Within optB88-vdW//r2SCAN+rVV10, the reaction O-H* + Ru(PhEt)(Et-chd) → O-Ru(PhEt)(Et-chd·H)* (Ru(PhEt)(Et-chd) = (1-ethyl-1,4-cyclohexadiene)(ethylbenzene)ruthenium) on hydroxylated m-ZrO2(-111) with 4.5 bridging OH/nm² (surface cell area 1.33 nm²) (remark: not checked against measurements) is found to have a reaction energy before product desorption, relative to the separated reactants of -0.48 eV.

Interstitial Ag in alpha-Si3N4 (P31c) (with the pure elements as reservoirs) was studied in HSE06 (remark: a lower state may be missing; not checked against measurements), where its formation energy (EF = Eg/2) equals 2.64 eV, its favoured charge state with the Fermi energy at the middle of the band gap equals 1 e, its charge-state +1 formation energy (EF at the VB maximum) equals -0.43 eV, its charge-state 0 formation energy (EF at the VB maximum) equals 4.46 eV and its charge-state -1 formation energy (EF at the VB maximum) equals 9.40 eV.

the ionizing electron–Fe(CO)4(OH2) collision in the gas phase that yields the Fe(CO)3(OH2) cation, a neutral CO fragment and 2 free electrons was studied in ωB97M-V//ωB97X-D3(BJ) (remark: not checked against measurements; far from the other functionals; the double hybrid and the other functionals disagree; a ground state's spin is unsure), where its thermodynamic threshold energy at 0 K equals 6.93 eV.

SiH3N(C(CH3)(NCH3))(CH3) adsorbed on Cu(111) was studied in rev-vdW-DF2 (remark: this method missed its lab check; some starts fell apart, so it may be short-lived), where its binding energy to the surface (negative if bound) equals -0.90 eV and its formation energy relative to CH4(g), NH3(g), SiH4(g) and H2(g) equals 3.37 eV.

Within PW6B95-D3(BJ)//ωB97X-D3(BJ), MoOCl3 + SiH2 → MoO(SiH2Cl)Cl2 (insertion, gas phase) (remark: the same calculation in ωB97M-V missed its lab check on activation energies) is found to have a transition-state enthalpy at 298 K (relative to the separated reactants, doublet path, step 2 of 2) of -226.8 kJ/mol.

Within PBEsol on HSE06 geometries, Mn_i in Si (charge +1, spin 2, about C3v symmetry, nucleus: Mn with 10 Si at 2.40 to 2.78 Å, part of the defect and with the most spin) (remark: transition-metal guests' couplings missed their lab check; the orbital term is left out, and may be large) is found to have an A_iso(⁵⁵Mn) of -79.2 MHz and an A_aniso(⁵⁵Mn) (A∥ = A_iso + 2A_aniso) of -10.5 MHz.

beta′-CuZn (r2SCAN-relaxed structure) was studied in HSE06 + Boltzmann transport with a constant relaxation time (remark: the same calculation in r2SCAN missed its lab check on Hall coefficients for a constant mean free path), where its ordinary Hall coefficient R0 in the weak-field limit at 295 K (negative for electron-like carriers) equals 0.075 ×10⁻¹⁰ m³/C.

gaseous Ni(NMe2) (name: (dimethylamido)nickel) was studied in ωB97M-V//ωB97X-D3(BJ) (remark: a ground state's spin is unsure), where its ΔE for anion relaxation from the neutral equilibrium structure equals -0.08 eV.

Within transition-state theory on r2SCAN+rVV10, the reaction [CH3S]* + Ru(tmm)(CO)3 → [CH3S]Ru(tmm)(CO)2* + CO (Ru(tmm)(CO)3 = tricarbonyl(trimethylenemethane)ruthenium) at a full inhibitor layer of methanethiol (bound by MeSH → CH3S* + ½ H2; 6.3 per nm²), less one molecule per cell, on bare Ru(0001) slab (1.57 nm² supercell, gas pressure 10 Pa) (remark: not checked against measurements; a spectator ligand has slipped on or left its metal; from a constrained structure, not a true saddle; with estimated vibrations) is found to have a lg(A/s⁻¹) for the forward reaction of the adsorbed reactant, T = 250 °C of 12.5 and a base-10 logarithm of the unimolecular rate constant from the adsorbed state in s⁻¹ at 250 °C of 10.5.

Within r2SCAN+rVV10//rev-vdW-DF2, an adlayer of SiH on Si-terminated HfSi(210) (axes b < c < a) (1.07 nm² cell) (remark: not checked against measurements) is found to have an average formation energy per adsorbate at a coverage of 14.0 nm⁻², relative to gas-phase SiH4 and H2 of -0.22 eV and an average formation energy per adsorbate at a coverage of 15.0 nm⁻², relative to gas-phase SiH4 and H2 of -0.15 eV.

An O atom (bonded to 2 In, 1 Ga and 1 Zn; 3.16 Å from the defect) at an O vacancy (charge 0; the missing O was bonded to 3 In and 1 Ga; nearest metals In at 1.9 Å, In at 2.0 Å, In at 2.5 Å, Ga at 2.5 Å and Ga at 2.9 Å) in amorphous InGaZnO4 was studied in r2SCAN (remark: such values missed their lab check; a learned potential made the glass), where its ¹⁷O quadrupole coupling constant (C_Q) equals 2.94 MHz and its quadrupolar asymmetry parameter ηQ equals 0.80.

The reaction MoOCl4 → MoOCl3* + Cl* (dissociative adsorption) on unpassivated Al(111) surface (1.10 nm² supercell) was studied in rev-vdW-DF2//r2SCAN+rVV10 (remark: r2SCAN+rVV10 missed its lab check on barriers; a lower path may exist; a structure isn't fully relaxed), where its TS energy vs. separated reactants equals -2.44 eV and its barrier for the reverse reaction equals 0.68 eV.